Formula	Space group	System	Theory	Remark	Result
low-density amorphous InGaZnO₄ (5.24 g/cm³)	-	Ga atom (bonded to 4 O at 1.82 to 1.88 Å), defect-free, quenched sample 6	r2SCAN with semicore states	such values missed their lab check; a learned potential made the glass	⁷¹Ga QCC (C_Q) 12.0 MHz
BI₂* dissociation to BI* + I* at the (111) surface of copper	-	-	optB88-vdW//rev-vdW-DF2	the same calculation in rev-vdW-DF2 missed its lab check; no saddle, as the path falls straight to the products	energy of the highest point on the proposed path relative to the adsorbed reactant 0.02 eV
gaseous Ru(C2H4)(CO)4	-	name: tetracarbonyl(ethylene)ruthenium	binary-encounter-Bethe (BEB) theory on Hartree-Fock orbitals with an ωB97M-V threshold	not checked against measurements; Hartree-Fock's electronic state may differ from DFT's	total ionisation cross section σ_ion for 10 eV electrons 0.338 Å²; total ionisation cross section σ_ion for 12 eV electrons 0.970 Å²; total ionisation cross section σ_ion for 15 eV electrons 2.38 Å²; total ionisation cross section σ_ion for 20 eV electrons 5.37 Å²; total ionisation cross section σ_ion for 30 eV electrons 11.6 Å²; total ionisation cross section σ_ion for 50 eV electrons 17.5 Å²
neutral Mn atom interacting with a neutral As atom in vacuum	-	lowest electronic state found, relative to the separate atoms	scalar-relativistic r2SCAN	not checked against measurements	interatomic potential at 1.2 Å 40.76 eV; interatomic potential at 1.3 Å 25.74 eV; interatomic potential at 1.4 Å 15.79 eV; interatomic potential at 1.5 Å 9.226 eV; interatomic potential at 1.6 Å 4.938 eV; interatomic potential at 1.8 Å 0.394 eV
germanium (Ge)	Fd-3m	in compression along [111], other stresses relaxed	DFT (r2SCAN)	-	transverse strain perpendicular to the loading direction and to [1-10] at 20% compressive strain 6.6 %
Rh(CH₂CHCH₂)₃ + AlI₃ → Rh(CH₂CHCH₂)₂I + Al(CH₂CHCH₂)I₂ (gas-phase ligand exchange)	-	-	r2SCAN-D4//ωB97X-D3(BJ)	not checked against measurements	singlet TS enthalpy at 298 K with respect to the isolated reactants (step 1 of 2) -31.6 kJ mol⁻¹
CO₂(ads) → CO(ads) + O(ads) on RhAl(110) with mixed Al/Rh termination	-	-	optB88-vdW//rev-vdW-DF2	not checked against measurements	reaction energy relative to isolated adsorbed species, without coadsorbate interactions -1.23 eV
Pd₂B	Pnnm	r2SCAN structure, axes c < a < b	hybrid DFT (HSE06)	-	⟨vF⟩ 9.92 ×10⁵ m/s
α-cristobalite SiO₂(101) slab with single (Q3) silanols at a coverage of 4.9 nm⁻²	-	O atom (in ClH3MoO3; bonded to H and Mo; donating an H bond to O) of the adsorbed product of the step O-MoCl2(OH)2* + H2O → O-MoCl(OH)3* + HCl (earlier: MoCl5 binds at O-H and loses Cl as HCl, then H2O replaces the grafted group's Cl with OH, releasing HCl (twice)), coverage 0.61 per nm²	HSE06 ΔSCF on r2SCAN+rVV10 geometries	its lab check passed, but had no case like this; the product may have lower forms	O 1s BE (vs. E_vac of the adsorbate-free surface, one-point calibration to experiment) 537.38 eV; ΔBE(O 1s) vs. the substrate peak -0.57 eV
amorphous Al₂O₃/amorphous SiO₂ heterostructure	-	O atom (bonded to 3 Al at 1.78 to 1.85 Å; 2.5 Å from the defect's centre; 0.7 Å into the amorphous Al2O3 from the interface) at interstitial H (charge -1; 0.3 Å into the amorphous SiO2 from the interface) in a stack	PBEsol ΔSCF on HSE06 geometries	atoms' shifts narrowly missed their lab check; one small model of the interface; includes a wider rearrangement of the stack; atoms move off their sites	O 1s BE shift (reference: mean peak position inside the amorphous Al₂O₃, defect absent) -0.68 eV; initial-state component of the O 1s binding-energy shift, referenced to the average peak position inside the pristine a-Al₂O₃ -0.73 eV; final-state contribution to the O 1s core-level shift relative to the mean line inside defect-free amorphous Al₂O₃ 0.05 eV
Mo–O bond cleavage in MoO₂(OH)-OMoO₂OH (a cluster model of MoO₃) by H₂O₂ in aqueous solution with the reagent's O–O bond left intact	-	3 further explicit waters, etchant at 1 mol/L, a path on which the metal first binds the new group	r2SCAN-D4/SMD//B3LYP-D4	this method missed its lab check; the metal has fewer neighbors than in many solids, so may react far more easily than its film; the metal may hold too few waters; ωB97M-V's barriers on metals are below measured ones; forms with a further bridge, which can be much lower, were left out	Δ‡G at 25 °C (greatest increase from the reactants or any preceding local minimum) 35.0 kJ mol⁻¹; base-10 logarithm of the per-bond Eyring rate in s⁻¹ at 25 °C and an etchant concentration of 1 mol L⁻¹ 6.7
amorphous oxide of indium and tungsten, metal atomic ratio 5:1	-	-	DFT (r2SCAN)	a learned potential made the glass; not checked against measurements	fraction of 4-fold coordinated In atoms 4 %; fraction of 5-fold coordinated In atoms 41 %; fraction of 6-fold coordinated In atoms 53 %; fraction of 7-fold coordinated In atoms 2 %
gaseous SeMe(NCO)	-	name: (isocyanato)(methyl)selenium	ωB97X-D3(BJ)	-	centre-to-ligand Se–C distance 1.926 angstrom; Se–N separation 1.841 angstrom; angle subtended at Se by C and N 95 °
Nd-doped, O-deficient tetragonal ZrO₂ (P42/nmc) with Nd on 12.5% of cation sites and compensating vacancies on 3.12% of O sites	-	stress-free, one quasi-random Zr28Nd4O62 cell	DFT (LDA)	not checked against measurements	pseudocubic short-axis length 5.092 angstrom; intermediate edge length of the pseudocubic cell 5.096 angstrom; maximum pseudocubic lattice parameter 5.116 angstrom
Cl substituting for Ru at the coincidence interface of RuAl(110) with Si-terminated 3C-SiC(111)	-	one solute atom per 1.64 nm², matched at 13:20 surface cells, rotated by 16.1°, SiC strained by 0.8% and -1.3%	RPBE	the same calculation in r2SCAN missed its lab check; an idealized interface, with no sites tried inside the SiC	Rice-Wang change in work of separation per solute atom, solute on the RuAl fracture surface (negative if embrittling) -2.76 eV
interstitial metal atom, Mo, in a-SiN:H with hydrogen concentration of 20 at.%	-	charge +1, mean over cells	r2SCAN+rVV10 on r2SCAN geometries	not checked against measurements; the glass is a bond-switching model; a lower path may be missing; an electronic state is unsure; a saddle is unconfirmed	Em for migration 10 Å away from the lowest-energy site 2.94 eV
adsorbate-free Ru(0001) versus β-phase Si₃N₄(0001) with coverages of 6.0 OH nm⁻² and 6.0 NH nm⁻²	-	initial uptake of bis(ethylcyclopentadienyl)ruthenium after the inhibitor (dimethylamino)trimethylsilane (100 Pa; a full layer wherever it stays), precursor at 10 Pa	transition-state theory on optB88-vdW//r2SCAN+rVV10 (no better than guessing on published processes)	r2SCAN+rVV10 missed its lab check on sticking probabilities; first steps on ideal surfaces, not a film's selectivity; the slab has a lower form; this approach missed its lab check on selectivity; uptake on Ru(0001) is rough; uptake on hydroxylated Si3N4 may be too high	log₁₀ of the uptake selectivity ratio, Ru(0001) over hydroxylated Si₃N₄, at 150 °C 31.9; log₁₀ of the uptake selectivity ratio, Ru(0001) over hydroxylated Si₃N₄, at 250 °C 25.7; log₁₀ of the uptake selectivity ratio, Ru(0001) over hydroxylated Si₃N₄, at 350 °C 21.5
amorphous In-Zn oxide (In:Zn = 1:5)	-	O atom (bonded to 5 Zn; to 1 In and 3 Zn without the defect; 3.52 Å from the defect) at interstitial H (charge +1; as a hydroxyl; nearest metals Zn at 2.4 Å, Zn at 2.4 Å, Zn at 2.4 Å, Zn at 2.5 Å and Zn at 2.5 Å)	HSE06 on r2SCAN geometries	such values missed their lab check; a learned potential made the glass	¹⁷O C_Q -1.60 MHz
a-Si₃N₄ with 4.3 NH₂/nm² and 4.3 NH/nm²	-	reaction [C5H7O2]* + Hf(MeCp)2Me(OMe) → Me* + [C5H7O2]Hf(MeCp)2(OMe) (Hf(MeCp)2Me(OMe) = methoxo(methyl)bis(methylcyclopentadienyl)hafnium) at a full inhibitor layer of acetylacetone (enol) (bound by Hacac + NH2* → C5H7O2* + NH3; 3.4 per nm²), less one molecule per cell,, 1.16 nm² cell	HSE06-D3(BJ)//r2SCAN+rVV10	not checked against measurements; its edge-sharing tetrahedra may be unusually reactive; one patch of a glass that a learned potential made; the slab has a lower form	ΔE_rxn (separated reactants → adsorbed products) -1.56 eV; reaction energy from the separated reactants to the separated products -0.48 eV
gas-phase reaction Al(Me-amd)(CH3)2 → Al(CH3)3 + CH3NCNCH3	-	Me-amd: N,N'-dimethylacetamidinate	CCSD(T)//PBE0-D3(BJ)	not checked against measurements	reaction enthalpy ΔrH at T = 298 K 271.8 kJ mol⁻¹
disilicon dinitride oxide (Si₂N₂O)	Cmc2₁	V_Si, charge -3, spin 1/2, about C1 symmetry, nucleus: N with 3 Si at 1.69 to 1.75 Å, 2.79 Å from the atom with the most spin	r2SCAN on HSE06 geometries	in a test radical the isotropic part was over 25% off the all-electron value	isotropic ¹⁴N hfcc 3.07 MHz; b(¹⁴N) in A∥ = a + 2b 1.71 MHz
gas-phase reaction AlH3(PH3) → AlH3 + PH3	-	-	PBE0-D3(BJ)	this method missed its lab check	ΔH_diss(298 K) of the bond 68.1 kJ mol⁻¹; entropy of reaction at 298 K and 1 bar 122 J/(mol K)
Al at the (20-21)[1-210] symmetric tilt grain boundary of hcp Ru	-	one solute atom per 0.72 nm²	RPBE	only its sign in r2SCAN was checked against measurements	Rice-Wang ΔW_sep per solute, no solute migration to a better surface site after cleavage (< 0 embrittling) -0.44 eV
NbSi2	P6222	Nb on Si's site paired with one Si vacancy	r2SCAN + transition-state theory with r2SCAN vibrations	this method missed its lab check on diffusion in compounds	lg D of the migrating defect in the [001] direction (c axis), D in cm² s⁻¹, 300 °C -16.8